Computed values

Ba2HgO2Br2 (space group C2/m), +2.4% uniaxial strain along [001], other dimensions held; DFT-PBEsol (remark: without LO-TO splitting); highest Γ-point phonon frequency: 578 cm-1
tetragonal PbTiO3 (space group P4mm), +1.5% shear strain between [110] and [001]; DFT-PBEsol (remark: doubtful: it relaxed to a cell whose proportions differ from the given one's by over 8%; without LO-TO splitting); highest Γ-point phonon frequency: 678 cm-1; vs lab value: unstrained PbTiO3 (tetragonal, P4mm): highest zone-centre phonon 794 cm⁻¹ (single crystal, A1(LO3) mode, Raman)
CdIr2Sn2 intermetallic (space group P-3m1), +3% biaxial strain in (0001), no Poisson relaxation; HISS (remark: without LO-TO splitting); highest Γ-point phonon frequency: 194 cm-1
Bi2OSe2 (space group C2/m); r2SCAN+D3(BJ) (remark: without LO-TO splitting); highest Γ-point phonon frequency: 557 cm-1
In3Al3Sb5As (space group P3m1); PET-OMAD-S (machine-learned potential) (remark: without LO-TO splitting); highest Γ-point phonon frequency: 333 cm-1
As2SSe2 (space group R-3m), (0001) biaxial strain, ε = +1.5%; CHGNet 0.3.0+D3(BJ) (machine-learned potential) (remark: without LO-TO splitting); highest Γ-point phonon frequency: 206 cm-1
AuPdAgIn intermetallic (space group Pmmm); DFT-PBEsol (remark: without LO-TO splitting); highest Γ-point phonon frequency: 170 cm-1
Au2MgSSe3Sn (space group Cm); PET-OMat-S (machine-learned potential) (remark: without LO-TO splitting); highest Γ-point phonon frequency: 313 cm-1
manganese trifluoride (MnF3) (space group Pm-3m); DFT-r2SCAN (remark: without LO-TO splitting); highest Γ-point phonon frequency: 540 cm-1
Sr2AuP (space group R3m); DFT-PBEsol (remark: without LO-TO splitting); highest Γ-point phonon frequency: 219 cm-1
BaFeZnF6 (barium iron zinc fluoride) (space group P312); MACE-MPA-0 (machine-learned potential) (remark: without LO-TO splitting); highest Γ-point phonon frequency: 402 cm-1
antifluorite Mg2Ge (space group Fm-3m); DFT-PBEsol (remark: without LO-TO splitting); highest Γ-point phonon frequency: 253 cm-1
Ti2Au2C (titanium gold carbide) (space group R-3m); DFT-PBEsol (remark: without LO-TO splitting); highest Γ-point phonon frequency: 677 cm-1
FePtNi intermetallic (space group I4mm), (110) biaxial strain, ε = +2.4%; DFT-r2SCAN (remark: without LO-TO splitting); highest Γ-point phonon frequency: 267 cm-1
InGa5ScP7 (space group R3m); DFT-PBEsol (remark: without LO-TO splitting); highest Γ-point phonon frequency: 393 cm-1
Na2TlInF6 (sodium thallium indium fluoride) (space group R3), shear strain of +1.5% between the [0001] and [11-20] directions; DFT-r2SCAN (remark: without LO-TO splitting); highest Γ-point phonon frequency: 472 cm-1
Sr6ZrO8 (strontium zirconium oxide) (space group Fm-3m), +1.5% [111] uniaxial strain; DFT-PBEsol (remark: without LO-TO splitting); highest Γ-point phonon frequency: 561 cm-1
PtSSe (space group P3m1); r2SCAN+D3(BJ) (remark: without LO-TO splitting); highest Γ-point phonon frequency: 331 cm-1
Pd5Pt (space group P4/mmm); EAM (force field) (remark: without LO-TO splitting); highest Γ-point phonon frequency: 209 cm-1
Au3InSb2 (gold indium antimonide) (space group I4/mmm); DFT-HSE06 (remark: without LO-TO splitting); highest Γ-point phonon frequency: 150 cm-1
TaWMoC3 (space group R3); PET-OMAD-S (machine-learned potential) (remark: without LO-TO splitting); highest Γ-point phonon frequency: 615 cm-1
ordered Cd0.25Zn0.75S0.75Te0.25 (space group Cm), uniaxial strain ∥ [100]: +3%, transverse dimensions constant; revPBE0 (remark: without LO-TO splitting); highest Γ-point phonon frequency: 283 cm-1
Al5As5GaSb (space group P3m1); DFT-HSE06 (remark: without LO-TO splitting); highest Γ-point phonon frequency: 391 cm-1
Cs3FO4S (space group P-43m); DFT-PBEsol (remark: without LO-TO splitting); highest Γ-point phonon frequency: 1035 cm-1